Computed values

PW6B95-D3(BJ)//ωB97X-D3(BJ) predicts that the gas-phase reaction Ru(C2H5)Cp(CO)2 + Si(OH)4 → Ru(OSi(OH)3)(C2H5)(CO)2 + CpH (second reactant: a molecular model of a silanol, in a model with no Si-H; surface modeled: silica) (remark: not checked against measurements; the saddle lies below the separated products; another of the model's groups binds in the highest saddle, which may lie too low; part of the path wasn't followed, so the barrier may be higher) has a ΔH‡(298 K) relative to separated reactants on the singlet surface of 117.0 kJ/mol. optB86b-vdW on r²SCAN geometries predicts that silver diffusion by exchange with a vacancy in ZrN (zirconium mononitride) (space group Fm-3m) (N-site substitutional–vacancy pair, vacancy also on the N site) (remark: not checked against measurements) has a solute–vacancy binding energy (positive = attractive) of 0.03 eV.